| formula | symmetry | case | functional | remark | result |
|---|---|---|---|---|---|
| BaSrMgB2S6 | Cm | +2% biaxial strain in the (100) plane, other dimensions held | r2SCANh | - | calculated energy band gap 2.71 eV |
| Y4Te3 | R-3m | - | HSE06 | - | heat of formation -1.30 eV/atom |
| ZrWMo2 | Fm-3m | - | r2SCAN | - | resistivity ρ at 300 K 7.5 uOhm cm |
| LaSc2In3N6 | P3m1 | - | PBEsol | doubtful | static dielectric constant κ 66.2 |
| Cs2HgSnS4 | C2 | - | r2SCAN | - | unit-cell edge length a 10.71 Å; unit-cell edge length b 8.828 Å; calculated density 4.507 g/cm3; average nearest-neighbor distance 2.658 Å; lattice angle β of the conventional cell 131.8 degrees |
| YRhTe | F-43m | -0.8% biaxial strain in the (111) plane | PBEsol | - | V/N 22.2 Å³/atom |
| In7P2Sb5 | R3m | - | PET-MAD-S 1.6+D3(BJ) (machine-learned potential) | - | bulk modulus B 49 GPa |
| HfThI8 | I-4m2 | - | HSE06 | - | calculated energy band gap 2.36 eV |
| WAlSe2S2 | Cmmm | - | SevenNet-l3i5 (machine-learned potential) | doubtful: the cell and its end members may not have kept one structure | mixing enthalpy with respect to Cmmm WAlS4 and Cmmm WAlSe4 -10.68 meV/atom |
| Ca2HfZrN4 | P2/m | - | r2SCAN | - | V/N 13.1 Å³/atom |
| RhScAl2S6 | R-3 | - | PBEsol | - | static dielectric constant κ 19.5 |
| Pt2Ni2Cu3Ru | Fmmm | - | PET-OMat-S (machine-learned potential) | - | heat of formation 0.02 eV/atom |
| Mg2SiTe3Se | Cm | - | PBEsol | - | relative permittivity εr (electronic contribution, averaged over directions) 6.440; isotropically averaged refractive index n(λ → ∞) 2.538 |
| RuPdAl2 | Fm-3m | - | revTPSS | - | heat of formation -0.80 eV/atom |
| body-centered cubic V | - | - | PBEsol+DMFT | - | highest long-lived on-site d-electron moment in the paramagnetic (PM) phase 0.324 μB; maximum short-time (τ = 0) d-shell moment 1.928 μB; quasi-particle mass in units of the bare band mass 1.347 |
| ZnAlBO4 | I-4 | +1.6% biaxial strain in the (001) plane, other dimensions held | r2SCAN | - | strain energy 5.788 meV/atom; average in-plane stress (tensile positive) 5.576 GPa |